Computed values

Ti6CuTe2 (P-62m); r2SCAN+SOC; near-Fermi-level density of states (DOS, window half-width ≈ 0.4 eV): 0.759 states/eV per atom
orthorhombic Cu2ZnSnSe2Te2 (Fmm2); GGA-PBEsol; volume per atom: 25.3 Å^3/atom
tetragonal MnPd12Au3 (P4/mmm), neutral vacant Au site (site 2 of 2), 32-atom simulation cell; r²SCAN; average displacement of first-nearest-neighbor atoms away from the defect site: -0.051 Å; maximum atomic displacement in the host lattice: 0.083 Å
monoclinic Ca2Pd6Ga (C2/m), (001) surface, 5.9 Å thick film; HSE; near-Fermi-level density of states (DOS, window half-width ≈ 0.2 eV): 0.218 states/eV per atom
orthorhombic CaMgIn (Pnma); r2SCAN+SOC; near-Fermi-level density of states (DOS, window half-width ≈ 0.4 eV): 0.565 states/eV per atom
rhombohedral Sn3Si5Ge8 (R3m); HSE; near-Fermi-level density of states (DOS, window half-width ≈ 0.4 eV): 0.023 states/eV per atom
monoclinic V3Mo8 (C2/m), Ti dopant on a vanadium site (site 2 of 2), 1/9 substitution; GGA-PBEsol; near-Fermi-level density of states (DOS, window half-width ≈ 0.4 eV): 0.582 states/eV per atom
trigonal Mg2HgZnS4 (P3m1), neutral vacant S site (next to 1 Hg and 3 Zn), 32-atom host supercell, chemical potentials taken from the elemental phases; vdW-DF2 (remark: doubtful: it includes the strain energy of another functional's geometry); defect formation energy: 2.12 eV
LaRu (P63/mmc), (11-20) surface, 9.7 Å film; r²SCAN; E_surf: 1.08 J m-2
monoclinic Y8RuCu2 (C2/m), (100) surface, 8.1 Å thick film; SG4 (remark: doubtful: it includes the strain energy of another functional's geometry); E_surf: 1.29 J m-2
hexagonal Hg4N2ICl (P63/mmc); PET-OMat-S (machine-learned potential); bulk modulus K: 46 GPa
tetragonal Y2PtNiC (P4/mmm), Mn dopant on a Ni site, 1/6 substitution; GGA-PBEsol; near-Fermi-level density of states (DOS, window half-width ≈ 0.4 eV): 0.525 states/eV per atom; spin polarization near the Fermi level: -4.98 %; total magnetization of the cell: 0.978 μB; largest local magnetic moment (spin contribution): 1.020 μB
AgNCO (P21/m), Cd substituting for Ag, 1 in 8; r2SCAN+D3(BJ); calculated widest gap in the density of states around E_F: 1.611 eV; calculated gap between the highest occupied and lowest unoccupied levels: 0.000 eV
hexagonal BaZnSn (P63/mmc), (11-20) surface, 7.0 Å thick film; GGA-PBEsol; near-Fermi-level density of states (DOS, window half-width ≈ 0.2 eV): 0.663 states/eV per atom
monoclinic Zr8N2O3 (C2/m), Bi dopant on a Zr site (next to 1 N and 3 O), 1/16 substitution; SOGGA; near-Fermi-level density of states (DOS, window half-width ≈ 0.4 eV): 0.482 states/eV per atom
tetragonal PtIn4 (P4/nbm); PET-OMat-S (machine-learned potential); ΔH_f: -0.26 eV/atom
monoclinic La4N2Se3 (C2/c), Sb dopant on a Se site (14-fold site), 1/12 substitution; GGA-PBEsol; total magnetization of the cell: 1 μB; largest local magnetic moment (spin contribution): 0.380 μB
half-Heusler ZrRuSb, (110) surface, 15.5 Å thick film; HISS; workfunction: 3.96 eV
rutile VO2 (P42/mnm), Se substituting for O, 25% Se; LDA; near-Fermi-level density of states (DOS, window half-width ≈ 0.4 eV): 0.588 states/eV per atom; spin polarization near the Fermi level: 67.49 %; total magnetization of the cell: 2 μB; largest local magnetic moment (spin contribution): 1.297 μB
monoclinic Mg2Zn4S3Se3 (Pm); HISS; calculated widest gap in the density of states around E_F: 3.405 eV; calculated gap between the highest occupied and lowest unoccupied levels: 3.405 eV
MgPb4S2Se3 (R3m), (11-20) surface, 8.3 Å film; HSE (remark: doubtful: the cells may differ in a second way, such as a distortion that only some of them made, so their differences needn't come from the stated change); calculated min. direct gap: 2.253 eV
KNaMoO2F4 (P4/nmm), (100) surface, 6.0 Å film; BEEF-vdW; E_vac − E_CBM: 5.02 eV
BaRuIrAs2, (100) film, about 8 Å thick, with Cu for the outermost Ru; GGA-PBEsol; average nearest-neighbor distance ⟨d_NN⟩: 2.541 Å; z_max − z_min of the atomic positions: 7.094 Å; substituent–host nearest-neighbor distance in the film: 2.324 Å
monoclinic Rb2KTlBr4 (P2/m), neutral Tl antisite on the K site, 32-atom simulation cell; r²SCAN; average displacement of first-nearest-neighbor atoms away from the defect site: 0.032 Å; maximum atomic displacement in the host lattice: 0.035 Å
artroeite (H2PbAlO2F3), neutral vacant F site (next to 1 Al), 36-atom simulation cell; DSH; calculated widest gap in the density of states around E_F: 4.582 eV; calculated gap between the highest occupied and lowest unoccupied levels: 2.601 eV; total magnetization of the cell: 1 μB; largest local magnetic moment (spin contribution): 0.154 μB
Sr2IrCuO6 (I4/m), (100) surface, 10.6 Å film; r²SCAN (remark: not the ground state; doubtful); calculated band gap: 0.19 eV
AuAg2In (I4/mmm); TM (remark: doubtful: it includes the strain energy of another functional's geometry); ΔH_f: -0.13 eV/atom
tetragonal Pd2AuSn (P4/mmm), neutral O in an interstitial position, 32-atom simulation cell; BEEF-vdW (remark: doubtful: it relaxed to a cell whose proportions differ from the given one's by over 8%); near-Fermi-level density of states (DOS, window half-width ≈ 0.4 eV): 0.429 states/eV per atom
rhombohedral MgCdS2 (R3m); GGA-PBEsol; volume per atom: 23.6 Å^3/atom
tetragonal Cu2Sn (P4/nmm), Ge dopant on a Sn site, 1/8 substitution; SG4; near-Fermi-level density of states (DOS, window half-width ≈ 0.4 eV): 0.320 states/eV per atom
Rb5NaO2Te (P4/mmm), neutral Rb vacancy (12-fold site), 36-atom cell; DD-RSH-CAM (remark: doubtful); calculated widest gap in the density of states around E_F: 2.013 eV; calculated gap between the highest occupied and lowest unoccupied levels: 2.013 eV; total magnetization of the cell: 1 μB
Rb4IrO4 (I4/m), (100) surface, 12.2 Å film; MACE-MPA-0 (machine-learned potential) (remark: not the ground state); E_surf: 0.36 J m-2